First-principles data

When TiNbSi4C6 [Pmm2] is calculated with HISS, the lowest optical phonon at the zone centre (negative if imaginary) is 115.0 cm⁻¹.

When CaLaPd2As2 [P-3m1] is calculated with PBEsol, the lowest optical phonon at the zone centre (negative if imaginary) is 56.14 cm⁻¹, the resistivity from phonons at 300 K (in the basal plane) is 14.89 μΩ cm, the resistivity from phonons at 300 K (along c) is 378.9 μΩ cm, the electron-phonon coupling constant λ is 0.249 and the electrons' mean free path at 300 K is 12.57 nm.

We ran HSE06 on ZnAg3 [Pm-3m] and found that its lowest optical phonon at the zone centre (negative if imaginary) is 98.06 cm⁻¹.

When SrCa2Ga4 [Immm] (+3.6% biaxial strain in the (001) plane) is calculated with PBEsol, the lowest optical phonon at the zone centre (negative if imaginary) is 60.02 cm⁻¹.

We ran PBEsol on Ca2InGaN2 [P4mm] and found that its lowest optical phonon at the zone centre (negative if imaginary) is 105.2 cm⁻¹.

We ran PET-OMAD-S (machine-learned potential) on TiIrRhIn [I-4m2] and found that its lowest optical phonon at the zone centre (negative if imaginary) is 137.9 cm⁻¹.

When H5NCl2 [Imm2] (at 4 GPa) is calculated with HSE06+D3, the lowest optical phonon at the zone centre (negative if imaginary) is 124.0 cm⁻¹.

We ran SevenNet-0+D3(BJ) (machine-learned potential) on YScCu2O2Te2 [P4mm] and found that its lowest optical phonon at the zone centre (negative if imaginary) is 55.56 cm⁻¹.

We ran r²SCAN on LaLu3O6 [R3] (on the lattice of LaY3O6) and found that its lowest optical phonon at the zone centre (negative if imaginary) is 95.18 cm⁻¹, its mean electronic relative permittivity is 4.056, its long-wavelength refractive index (mean over directions) is 2.014 and its birefringence (extraordinary less ordinary index) is -0.058.

We ran PET-OMat-S (machine-learned potential) on Ti2ZrNi [P4/mmm] and found that its lowest optical phonon at the zone centre (negative if imaginary) is 126.8 cm⁻¹.

We ran PET-OMat-S (machine-learned potential) on Ba2AuSb [Fm-3m] and found that its lowest optical phonon at the zone centre (negative if imaginary) is 35.06 cm⁻¹.

We ran r²SCAN on LiBa2AgBr6 [R3] and found that its lowest optical phonon at the zone centre (negative if imaginary) is 46.25 cm⁻¹, its mean electronic relative permittivity is 3.368, its long-wavelength refractive index (mean over directions) is 1.835 and its birefringence (extraordinary less ordinary index) is -0.028.